First-principles data

| Formula | Case | Functional | Remark | IR intensity per cell from the dynamic dipole normal to the surface [km/mol] |
|---|---|---|---|---|
| clean Ge(001)-2×1 | band of the Ge-Si stretch of SiH bonded to two Cl and Ge (one mode per cell) at the reacting site after the step SiH2Cl2(g) → SiHCl2* + H* (at the two atoms of one dimer (bare Ge and bare Ge)), 2.6 nm² cell | DFT (PBEsol) | not checked against measurements; the product may have lower forms | 0.1 |
| alpha-cristobalite SiO<sub>2</sub> (101) surface carrying 4.9 × 10¹⁴ single silanols/cm² | band of the O-H stretch of weakly hydrogen-bonded OH bonded to Si (the lower in wavenumber of 2 such; 3 modes per cell) at the reacting site before the step O-H* + Hf(OMe)4 → O-Hf(OMe)3* + MeOH, 1.6 nm² cell | r²SCAN+rVV10 | not checked against measurements | 53 |
| pristine Si(001)(2×1) | band of the Ge-H stretch of GeH bonded to three Si (one mode per cell) at the reacting site after the step SiH2Cl2(g) → SiHCl2* + H* (at neighbouring atoms of two dimers in one row (bare Ge and bare Ge)), 2.4 nm² cell | r²SCAN+rVV10 | not checked against measurements; the product may have lower forms | 15 |
| amorphous InGaZnO<sub>4</sub> with a surface OH density of 6.9 nm⁻² | band of the bend of OH bonded to Ga (one mode per cell) at the reacting site before the step O-Si(SiCl3)Cl2* + H2O → O-Si(SiCl3)Cl(OH)* + HCl (earlier: Si2Cl6 binds at O-H and loses Cl as HCl; SiCl3 = trichlorosilyl), 1.2 nm² cell | rev-vdW-DF2 | not checked against measurements; one small patch, and a learned potential made the glass | 8.6 |
| β-Si<sub>3</sub>N<sub>4</sub>(0001) functionalized with NH<sub>2</sub> at 6.0/nm² and NH at 6.0/nm² | band of the rock of NH2 bonded to Si (the 3rd highest in wavenumber of 3 such; one mode per cell) at the reacting site after the step N-H* + Hf(NMe2)4 → N-Hf(NMe2)3* + HNMe2, 1.5 nm² cell | rev-vdW-DF2 | not checked against measurements; the product may have lower forms | 1.4 |
| adsorbate-free Mo(110) | band of the Mo-C stretch of CH3 bonded to Mo and Si (mixed with the skeletal bend at Si bonded to three C and three Mo; one mode per cell) at the reacting site after the step SiHMe3 → SiMe3* + H*, 1.1 nm² cell | rev-vdW-DF2 | not checked against measurements; the product may have lower forms | 5.8 |
| Ru(0001), with a quarter layer of O in hcp hollows (2×2) | band of the C-H stretch of CH bonded to two C and Pt (the lower in wavenumber of 2 such; one mode per cell) at the reacting site after the step Pt(MeCp)Me3 → Pt(MeCp)Me2* + Me*, 1.0 nm² cell | rev-vdW-DF2 | not checked against measurements; the product may have lower forms | 0.2 |
| Si<sub>0.5</sub>Ge<sub>0.5</sub>(100) with OH on the Si atom and H on the Ge atom of every dimer, alternating sides along the row | band of the Ge-H stretch of GeH bonded to three Si (one mode per cell) at the reacting site before the step O-H* + SiMe3(NMe2) → O-SiMe3* + HNMe2, 1.2 nm² cell | DFT (PBEsol) | not checked against measurements; one random arrangement of the alloy | 33 |